Calculated properties

According to r²SCAN+SOC, the (101) facet of hafnium titanium indium carbide (Hf2Ti4In2C) in I4/mmm, tetragonal (9.8 Å thick film) has a work function of 4.36 eV.
According to HSE03+SOC, a sheet of SiTe in P-3m1 (4 layers) has a work function of 3.82 eV.
According to r²SCAN, the (010) facet of Rh2O3 (rhodium(III) oxide) in Pbcn, orthorhombic (5.2 Å thick film) has a work function of 5.50 eV.
At the GGA-PBEsol level, the (110) facet of CoNiCu intermetallic in P4mm, tetragonal (3.5 Å thick film) shows a work function of 4.90 eV.